DFT results

Calculations on the (W_Hf–Sc_Hf) defect complex in baddeleyite-type HfO2 (charge +1, atom: Sc with 7 O at 2.04 to 2.30 Å, part of the defect) with HSE06 ΔSCF on r2SCAN geometries (remark: such values missed their lab check, which had only other elements) yield a Sc 2p BE shift referenced to the scandium-on-hafnium defect with charge -1 of 0.61 eV. Calculations on Sc on Ga's site next to interstitial Li in wurtzite GaN (space group P63mc) (charge +1, atom: Sc with 4 N at 2.05 to 2.08 Å, part of the defect) with PBEsol ΔSCF on r2SCAN geometries (remark: such values missed their lab check, which had only other elements) yield a Sc 2p BE shift referenced to the scandium-on-gallium defect with charge 0 of 0.43 eV.